DFT results

According to r2SCAN+rVV10, I adsorbed on free-standing single-layer 2H-MoS₂ has a stable charge state at midgap Fermi level of 0.00 e.
At the rev-vdW-DF2 level, an adatom of O on free-standing monolayer 2H-WTe2 shows a stable charge state at midgap Fermi level of 0.00 e.
According to DFT-HSE06, free-standing 2H-MoTe₂ monolayer with Pt at the Mo site has a stable charge state at midgap Fermi level of 0.00 e, an upper end of the range of stable charges of 1 e and a most negative thermodynamically stable charge of -1 e.
At the DFT-HSE06 level, free-standing 2H-WSe₂ monolayer with Mo at the Se site shows a stable charge state at midgap Fermi level of 0.00 e, an upper end of the range of stable charges of 1 e and a most negative thermodynamically stable charge of -1 e.
At the dielectric-dependent range-separated hybrid r2SCAN level, Mo substitutional at the Hf site of freestanding single-layer 1T-HfSe₂ shows a stable charge state at midgap Fermi level of -1 e, an upper end of the range of stable charges of 0.00 e and a most negative thermodynamically stable charge of -1 e.
At the r2SCAN+rVV10 level, free-standing 2H-MoSe₂ monolayer with Fe at the Se site shows a stable charge state at midgap Fermi level of 0.00 e.
According to DFT-HSE06, F-for-Se substitution in suspended single-layer penta-PdSe₂ has a stable charge state at midgap Fermi level of 0.00 e, an upper end of the range of stable charges of 0.00 e and a most negative thermodynamically stable charge of -1 e.
According to dielectric-dependent range-separated hybrid r2SCAN, nitrogen atom replacing selenium in a free-standing GaSe monolayer (remark: a charge is only barely stable) has a stable charge state at midgap Fermi level of -1 e, an upper end of the range of stable charges of 1 e and a most negative thermodynamically stable charge of -1 e.
According to DFT-HSE06, rhenium on the boron site in freestanding monolayer h-BN has a stable charge state at midgap Fermi level of 0.00 e, an upper end of the range of stable charges of 1 e and a most negative thermodynamically stable charge of -1 e.
At the r2SCAN+rVV10 level, selenium substituting for molybdenum in a free-standing 2H Janus MoSSe single layer shows a stable charge state at midgap Fermi level of 0.00 e.
At the DFT-HSE06 level, 1T-HfS₂ (monolayer, free-standing), defect: N adatom (remark: a further charge may be stable) shows a stable charge state at midgap Fermi level of 0.00 e, an upper end of the range of stable charges of 1 e and a most negative thermodynamically stable charge of -1 e.
According to DFT-HSE06, Au substitutional at the S site of freestanding single-layer 1T-SnS₂ has a stable charge state at midgap Fermi level of 1 e, an upper end of the range of stable charges of 1 e and a most negative thermodynamically stable charge of 0.00 e.